DFT results

HSE06 + spin-orbit coupling predicts that holes in antifluorite Mg2Ge (space group Fm-3m) has a Seebeck coefficient at 900 K (doping 1e+18 per cm³) of -10 μV/K, a Seebeck coefficient at 900 K (doping 1e+19 per cm³) of 245 μV/K, a Seebeck coefficient at 900 K (doping 1e+20 per cm³) of 279 μV/K and a Seebeck coefficient at 900 K (doping 1e+21 per cm³) of 118 μV/K.
r2SCAN+rVV10 gives BiInSe2 (space group R3m) (at 300 kelvin) a lattice thermal conductivity of 0.98 W/(m K), an isotopically pure lattice thermal conductivity of 0.98 W/(m K), a lattice thermal conductivity in 100 nm grains of 0.78 W/(m K), a lattice thermal diffusivity of 0.70 mm²/s, an isochoric heat capacity of 1.39 MJ/(m³ K) and a heat capacity weighted anharmonic linewidth percent of frequency of 5.8.
r²SCAN predicts that IrSbTe (space group P2_13) (remark: signs depend on the cell's orientation) has an ions' part of the Pockels coefficient (r41) of 0.01 pm/V.
PBEsol+U gives Gd2MoO6 (space group C2/c) a strongest infrared line of 690 cm-1, a strongest infrared line's intensity of 1313 km/mol, a total infrared intensity of 9054 km/mol and a highest polar longitudinal frequency of 857 cm-1.